Simulation summary

According to PBEsol, a P substitutional on S (PS) (site 3 of 4) in Ti$_2$Sn$_2$S$_5$Se$_3$ [Cm] (1 in 10) has a density of states within about 0.4 eV of the Fermi level of 0.339 states/eV per atom.
At the HSE06 level, a Mo substitutional on Nb (MoNb) in barium aluminum niobate [Fm$\bar{3}$m] (1 in 4) shows a calculated widest gap near the Fermi level of 1.855 eV, a calculated gap between filled and empty levels of 1.567 eV, a net spin moment of the cell of 1 μB and a largest spin moment on one atom of 0.812 μB.
According to PBEsol, Cd$_2$Ir$_2$AlSn$_3$ [Cm] has a volume of 19.6 Å³/atom.
At the HISS level, CdIn2S2Se2 [C2] shows a calculated widest gap near the Fermi level of 2.520 eV and a calculated gap between filled and empty levels of 2.520 eV. Measurements on CdIn2S2Se2 (phase not stated) find a band gap of 1.95 eV (298 K).
At the HSE06 level, neutral antisite Ti on the S sublattice (TiS) (4-fold site) in a sheet of titanium trisulphide (32-atom cell) shows a calculated widest gap near the Fermi level of 0.782 eV, a calculated gap between filled and empty levels of 0.782 eV, a net spin moment of the cell of 2 μB and a largest spin moment on one atom of 0.734 μB.
According to HSE12s, a Pb substitutional on In (PbIn) in Hf$_3$InN [Cmcm] (1 in 6) has a density of states within about 0.4 eV of the Fermi level of 0.388 states/eV per atom.
According to HSE06, Cd2GeAs4 [Pnma] has a calculated widest gap near the Fermi level of 0.673 eV and a calculated gap between filled and empty levels of 0.673 eV.
At the r2SCAN+rVV10 level, a Re substitutional on Mo (ReMo) in orthorhombic molybdic oxide (25% Re) shows a lattice constant b of 3.720 Å, a lattice constant c of 3.758 Å and a mean distance from the doped site to its 4 nearest neighbours of 1.837 Å.
According to HSE06, SrGeOSe$_2$(100) [P2$_1$2$_1$2$_1$] (9.3 Å film) has a surface energy of 0.53 J/m2.
At the LDA (VWN) level, Sc6Sn2S [P-3m1] shows a density of states within about 0.4 eV of the Fermi level of 1.129 states/eV per atom.
At the SCAN level, a neutral Ga-on-P antisite (site 2 of 2) in GaAl5P3Sb3 [Pmm2] (24-atom cell) (remark: doubtful: the moment doesn't fit the electron count, so bands are partly filled on this k-mesh) shows a net spin moment of the cell of 0.553 μB and a largest spin moment on one atom of 0.088 μB.
At the SG4 level, the (100) surface of Ba2Sr2P2O [I4/mmm] (4.8 Å film) (remark: doubtful: it includes the strain energy of another functional's geometry) shows a surface energy of 0.55 J/m2.
According to r2SCAN+rVV10, a Se substitutional on O (SeO) (site 1 of 4) in strontium orthogermanate [P2$_1$/c] (1 in 16) has a substitution energy of 3.60 eV.
At the PBEsol level, CaMg$_2$Ir [Cmcm] (remark: without LO-TO splitting) shows a top optical phonon of 292 cm-1.
At the PET-OMAD-S (machine-learned potential) level, Pd$_4$Mg$_3$Al [Im$\bar{3}$m] shows a volume of 15.0 Å³/atom.
According to r2SCAN+rVV10, FeIr$_2$(100) [C2/m] (9.3 Å film) (remark: not the ground state; doubtful: it includes the strain energy of another functional's geometry) has a surface energy of 3.24 J/m2.
At the r2SCAN+SOC level, BaPdP(11$\bar{2}$0) [P6$_3$/mmc] (6.2 Å film) shows a calculated band gap of 0.00 eV.
According to HISS+SOC, a free-standing 2D crystal of MgSnAt$_4$ [C2/m] (1 layer) has an ionization energy of 5.22 eV.
According to BEEF-vdW, a neutral vacancy on the Pt sublattice (VPt) in ScPtPd$_2$ [P4/mmm] (32-atom cell) has a density of states within about 0.4 eV of the Fermi level of 0.642 states/eV per atom.
At the HSE06 level, the (010) surface of FeCoPt2 [Cm] (8.0 Å film) (remark: doubtful: it includes the strain energy of another functional's geometry) shows a surface energy of 1.93 J/m2.
At the r2SCAN level, Mo$_2$VO$_6$(001) [P4$_2$/mnm] (8.3 Å film) (remark: doubtful: the cell's symmetry or starting geometry may have kept it from a lower structure) shows a net moment of 0.11 μB/atom.
At the LDA level, ZrNb$_2$N [P4/nmm] (remark: doubtful: it includes the strain energy of another functional's geometry) shows an energy of formation of -1.02 eV/atom.
At the r2SCAN level, Ca substituting for Sr in Sr2SnO4 [P42/ncm] (1 in 8) shows a lattice constant a of 5.754 Å, a lattice constant c of 12.47 Å, a mean distance from the doped site to its 7 nearest neighbours of 2.581 Å and a change in volume per atom of -0.941 %.
At the SCAN+rVV10 level, Pd$_3$Te$_2$Se$_2$ [Cm] shows a density of states within about 0.4 eV of the Fermi level of 0.403 states/eV per atom.